DFT results

DFT-r2SCAN predicts that Ca2Pd6Ga (space group C2/m, No. 12) (+2% uniaxial strain parallel to [100]) has a density of states within about 0.2 eV of the Fermi level of 0.315 states/eV per atom, an energy relative to the unstrained cell of 2.246 meV/atom and a uniaxial stress, positive in tension of 1.957 GPa.
DFT (LDA) gives cubic K2SnBr6 (space group Fm-3m) (remark: doubtful) a hole mass (harmonic mean over directions) of 1.105 m_e.
DFT-HSE06 predicts that Ag2GaBiGeO6 (space group C2, No. 5) has an onset of strong absorption (10 per μm) of 4.024 eV, a reflectance at 589 nm of 13.45 %, a refractive index at 589 nm of 2.158, an extinction coefficient at 589 nm of 0.000, a refractive index at 193 nm of 2.410 and an extinction coefficient at 193 nm of 1.211.
DFT-PBEsol gives HfSi4C4Sn (space group Cm, No. 8) (-1.5% (001) biaxial strain) an energy relative to the unstrained cell of 5.609 meV/atom and a mean in-plane stress, positive in tension of -4.340 GPa.